First-principles data

## C3H3KO3 in P21/c
r2SCAN+rVV10 results
theoretical layer band gap: 2.99 eV
theoretical layer least direct gap: 3.09 eV

## LaCo₂As₂ in I4/mmm, (101)-oriented surface, terminated by a half layer of La over Co
DFT-r2SCAN results
outer atoms move out from slab middle (La): -0.24 Å

## iron diarsenide (FeAs₂) in Pnnm, P incorporated on the As sublattice (PAs)
r2SCAN with HSE06 band edges results
unpaired electrons (charge +1): 1
unpaired electrons (charge 0): 0.00

## AgCu2PSe4 in I-42m, Tb on Ag's site
DD-RSH-CAM results
remark: further charges may be stable; 4f levels left out
transition level above valence band (+2/+1): 0.83 eV
transition level below conduction band (+2/+1): 0.73 eV
transition level above valence band (+1/0): 0.91 eV
transition level below conduction band (+1/0): 0.66 eV

## In4As3P in Pmm2, interstitial H
DD-RSH-CAM results
transition level above valence band (+1/0): 0.70 eV
transition level below conduction band (+1/0): 0.00 eV

## wurtzite InSb in P63mc, Zn on In's site, in the growth that favours it most
r2SCAN+rVV10 with HSE06 band edges results
formation energy with Fermi level at valence band top (charge 0): 0.29 eV
formation energy with Fermi level at valence band top (charge -1): 0.32 eV

## Cu₅Sn₂S₇ in C2, (112)-oriented surface, terminated by Cu₅Sn over Sn
DFT-r2SCAN results
work function: 4.57 eV

## SrCa₃Ge₂ in Pmc2₁, Ca vacancy (VCa), 2b site (0.5, 0.18, 0.67), under growth conditions most favorable to the defect
r2SCAN with HSE06 band edges results
remark: further charges may be stable
formation energy with Fermi level in mid gap: 1.29 eV

## Al₂CS in P4̄m2, C vacancy (VC)
DFT-HSE06 results
transition level above valence band (+4/+2): 0.16 eV
transition level below conduction band (+4/+2): 1.03 eV

## Ta₂MoS₆ in Cm
r2SCAN+rVV10 results
theoretical layer band gap: 0.00 eV

## RbNiCl3 in P63/mmc, (11-20) surface, ending in Cl over RbNiCl
r2SCAN+U results
filled surface states above valence top: 0.48 eV
tensile surface stress averaged over directions: -0.1 N/m

## CaAg₂O₄ in I4₁/a, Ag vacancy (VAg), Δμ from equilibrium with the host's decomposition products
r2SCAN with HSE06 band edges results
formation energy with Fermi level at valence band top (charge +3): 0.22 eV
formation energy with Fermi level at valence band top (charge +2): 0.64 eV
formation energy with Fermi level at valence band top (charge +1): 1.82 eV
formation energy with Fermi level at valence band top (charge 0): 3.58 eV
formation energy with Fermi level at valence band top (charge -1): 5.56 eV
formation energy with Fermi level at valence band top (charge -2): 8.48 eV